compound	case	functional	result
substitutional Ti on the Ni site at the Σ3 (111)[11̄0] symmetric tilt grain boundary of CsCl-type NiAl	most stable site, one solute atom per 0.57 nm²	DFT (r2SCAN)	shortest Ti-Al distance from the solute 2.60 Å; shortest Ti-Ni distance from the solute 2.64 Å; Bader charge of the Ti solute 1.09 e; Hirshfeld magnetic moment of the Ti solute 0.00 μB; Voronoi volume of the Ti solute 12.9 Å³
substitutional Ti on the Al site at the Σ5 (310)[001] symmetric tilt grain boundary in L1₂-ordered Al₃Sc	most stable site, one solute atom per 1.06 nm²	DFT (r2SCAN)	shortest Ti-Al distance from the solute 2.62 Å; shortest Ti-Sc distance from the solute 3.11 Å; Bader charge of the Ti solute 0.62 e; Hirshfeld magnetic moment of the Ti solute 0.45 μB; Voronoi volume of the Ti solute 16.5 Å³